[DFT (r2SCAN)] InGaZnO4 in a low-density amorphous state at 4.75 g/cm³, Zn atom (bonded to 3 O; 3.31 Å from the defect) at an O vacancy (charge +2; the missing O was bonded to 1 In and 1 Ga; nearest metals In at 2.4 Å, Ga at 2.5 Å, In at 3.0 Å, Ga at 3.3 Å and Zn at 3.3 Å) (remark: such values missed their lab check; a learned potential made the glass; includes a lasting rearrangement of the glass): ⁶⁷Zn quadrupolar coupling constant C_Q = 48.2 MHz, electric field gradient asymmetry parameter = 0.37
[HSE06 on r2SCAN geometries] amorphous In-Zn oxide (In:Zn = 5:1), Zn atom (neighbours O at 1.94, 1.98 and 2.05 Å; H at 1.73 Å; nearest metal Zn at 3.07 Å; 1.73 Å from the defect) at an O vacancy holding two H (charge +2; as one H on metal and a hydroxyl; the missing O was bonded to 4 In and 1 Zn; nearest metals Zn at 2.0 Å, In at 2.3 Å, In at 2.6 Å, In at 2.7 Å and In at 2.8 Å) (remark: such values missed their lab check; a learned potential made the glass): ⁶⁷Zn quadrupolar coupling constant C_Q = 22.3 MHz, electric field gradient asymmetry parameter = 0.29
[LAK on r2SCAN geometries] amorphous In-Ga-Zn-O (In:Ga:Zn = 1:3:2), Zn atom (bonded to 4 O; 2.56 Å from the defect) at interstitial H (charge +1; as a hydroxyl; nearest metals Ga at 2.5 Å, Zn at 2.6 Å, Zn at 2.6 Å, Zn at 2.7 Å and Zn at 2.7 Å) (remark: such values missed their lab check; a learned potential made the glass; the sign means little, as η is near 1): ⁶⁷Zn quadrupolar coupling constant C_Q = 25.2 MHz
[HSE06 on r2SCAN geometries] amorphous In-Ga-Zn-O (In:Ga:Zn = 4:2:3), Zn atom (bonded to 4 O; 3.99 Å from the defect) at interstitial H (charge +1; as a hydroxyl; nearest metals Ga at 2.4 Å, In at 2.7 Å, Ga at 2.8 Å, In at 2.8 Å and In at 2.8 Å) (remark: such values missed their lab check; a learned potential made the glass): ⁶⁷Zn quadrupolar coupling constant C_Q = -31.6 MHz
[DFT (r2SCAN)] Ga-Zn-O in the amorphous phase (Ga:Zn at. ratio 1:5), Zn atom (bonded to 4 O; 3.35 Å from the defect) at an O vacancy holding one H (charge -1; as H on metal; the missing O was bonded to 4 Zn; nearest metals Zn at 1.4 Å, Zn at 1.6 Å, Zn at 1.8 Å, Zn at 2.2 Å and Zn at 3.6 Å) (remark: such values missed their lab check; a learned potential made the glass; metals trap two of the electrons, and in HSE06 such forms are almost never as stable as charge +1): ⁶⁷Zn quadrupolar coupling constant C_Q = 30.8 MHz, electric field gradient asymmetry parameter = 0.17
[r2SCAN with semicore states] Ga-Zn-O in the amorphous phase (Ga:Zn at. ratio 1:2), Zn atom (bonded to 4 O at 1.88 to 2.17 Å), defect-free, quenched sample 2 (remark: such values missed their lab check; a learned potential made the glass): ⁶⁷Zn quadrupolar coupling constant C_Q = 28.0 MHz
[LAK on r2SCAN geometries] amorphous In-Ga-Zn-O (In:Ga:Zn = 5:1:6), Zn atom (bonded to 3 O; to 4 O without the defect; 1.88 Å from the defect) at an O vacancy (charge 0; the missing O was bonded to 1 In and 3 Zn; nearest metals In at 1.5 Å, Zn at 1.8 Å, Zn at 1.9 Å, Zn at 2.6 Å and Zn at 3.0 Å) (remark: such values missed their lab check; a learned potential made the glass; the sign means little, as η is near 1): ⁶⁷Zn quadrupolar coupling constant C_Q = -22.3 MHz
[HSE06 on r2SCAN geometries] amorphous In-Ga-Zn-O (In:Ga:Zn = 1:3:6), Zn atom (bonded to 4 O; 3.48 Å from the defect) at an O vacancy holding one H (charge -1; as H on metal; the missing O was bonded to 1 In and 2 Zn; nearest metals Zn at 1.8 Å, In at 2.1 Å, Zn at 2.8 Å, Zn at 2.8 Å and Zn at 3.0 Å) (remark: such values missed their lab check; a learned potential made the glass; it may ionize in a larger cell; metals trap two of the electrons, and in HSE06 such forms are almost never as stable as charge +1): ⁶⁷Zn quadrupolar coupling constant C_Q = 25.1 MHz
[LAK on r2SCAN geometries] In-Zn-O in the amorphous phase (In:Zn at. ratio 1:3), Zn atom (bonded to 4 O at 1.87 to 2.07 Å), defect-free, quenched sample 4 (remark: such values missed their lab check; a learned potential made the glass): ⁶⁷Zn quadrupolar coupling constant C_Q = -22.4 MHz
[DFT (r2SCAN)] amorphous In-Ga-Zn oxide (In:Ga:Zn = 3:1:2), Zn atom (bonded to 4 O at 1.96 to 2.07 Å), defect-free, quenched sample 3 (remark: such values missed their lab check; a learned potential made the glass): ⁶⁷Zn quadrupolar coupling constant C_Q = 19.2 MHz, electric field gradient asymmetry parameter = 0.78
[DFT (r2SCAN)] amorphous In-Zn oxide (In:Zn = 1:1), Zn atom (bonded to 4 O at 1.90 to 2.04 Å), defect-free, quenched sample 1 (remark: such values missed their lab check; a learned potential made the glass): ⁶⁷Zn quadrupolar coupling constant C_Q = -25.2 MHz, electric field gradient asymmetry parameter = 0.36
[DFT (r2SCAN)] amorphous In-Ga-Zn-O (In:Ga:Zn = 2:1:1), Zn atom (bonded to 4 O; 3.90 Å from the defect) at an O vacancy (charge 0; the missing O was bonded to 2 In and 2 Zn; nearest metals Zn at 1.6 Å, Zn at 1.9 Å, In at 2.1 Å, In at 2.5 Å and Ga at 3.4 Å) (remark: such values missed their lab check; a learned potential made the glass): ⁶⁷Zn quadrupolar coupling constant C_Q = 14.2 MHz, electric field gradient asymmetry parameter = 0.50